compound & space group & case & functional & remark & surface formation energy with respect to the bulk and H2 molecules [J/m^2] \\
\hline
SnGe (100) & P21, No. 4 & H-capped slab of thickness 12.6 Å & DFT (LDA) & doubtful: it includes the strain energy of another functional's geometry & 0.326 \\
Ge3Si & I-42d & (110) surface, 7.9 Å film, hydrogen-capped & r2SCAN+D3(BJ) & - & 0.396 \\
SnGe2 (001) & I41/amd, No. 141 & H-capped slab of thickness 4.5 Å & PET-MAD-S 1.6 (machine-learned potential) & - & 0.605 \\
SiSn (001) & Fmmm, No. 69 & H-capped slab of thickness 11.0 Å & DFT-HSE06 & doubtful: it includes the strain energy of another functional's geometry & 0.771 \\
SnSiGe2 (010) & Pmc21, No. 26 & H-capped slab of thickness 14.2 Å & PET-MAD-S 1.6 (machine-learned potential) & - & 0.469 \\
SiGe (010) & Cm, No. 8 & H-capped slab of thickness 3.9 Å & DFT-r2SCAN & - & 0.221 \\
Si3Ge2Sn (100) & I-4m2, No. 119 & H-capped slab of thickness 4.0 Å & MACE-MPA-0 (machine-learned potential) & - & 0.101 \\
Sn2GeSi & Pm & (010) surface, 6.4 Å film, hydrogen-capped & PET-OMAD-S (machine-learned potential) & - & 0.311 \\
SnGeSi4 (100) & I-4m2, No. 119 & H-capped slab of thickness 4.0 Å & optPBE-vdW & doubtful: it includes the strain energy of another functional's geometry & 0.284 \\
Ge (100) & P42/mnm, No. 136 & H-capped slab of thickness 11.2 Å & DFT-r2SCAN & - & 0.296 \\
SnGe3 (100) & C2, No. 5 & H-capped slab of thickness 10.4 Å & BEEF-vdW & doubtful: it includes the strain energy of another functional's geometry & 0.479 \\
Sn3Ge4 & C2/m & (001) surface, 12.8 Å film, hydrogen-capped & r2SCAN+SOC & doubtful: it includes the strain energy of another functional's geometry & 0.486 \\
GeSi5 (100) & Pmn21, No. 31 & H-capped slab of thickness 7.7 Å & DFT-PBEsol & - & 0.204 \\
Si2GeSn (010) & Fmm2, No. 42 & H-capped slab of thickness 19.4 Å & PET-OMAD-S (machine-learned potential) & - & 0.248 \\
diamond cubic Si (311) & Fd-3m, No. 227 & H-capped slab of thickness 6.6 Å & MACE-MPA-0 (machine-learned potential) & - & 0.352 \\
Ge3Si2C (100) & I-4m2, No. 119 & H-capped slab of thickness 5.5 Å & DFT-PBEsol & - & -0.153 \\
SnGe5 (110) & Cmc21, No. 36 & H-capped slab of thickness 12.3 Å & TM & doubtful: it includes the strain energy of another functional's geometry & 0.400 \\
Sn3Ge2Si (100) & I-4m2, No. 119 & H-capped slab of thickness 8.6 Å & DFT-r2SCAN & - & 0.392 \\
GeSi4 (001) & I41/amd, No. 141 & H-capped slab of thickness 13.7 Å & LAK & doubtful: it includes the strain energy of another functional's geometry & 0.350 \\
Ge2Si (100) & C2, No. 5 & H-capped slab of thickness 8.3 Å & SG4 & doubtful: it includes the strain energy of another functional's geometry & 0.579 \\
Ge5Si (010) & P21/m, No. 11 & H-capped slab of thickness 8.0 Å & DFT-r2SCAN & - & 0.290 \\
Sn2GeSi2 (110) & C2/m, No. 12 & H-capped slab of thickness 8.2 Å & DFT (LDA) & doubtful: it includes the strain energy of another functional's geometry & 0.130 \\
SnGe2Si2 (001) & C2/m, No. 12 & H-capped slab of thickness 11.0 Å & DFT-PBEsol & - & 0.474 \\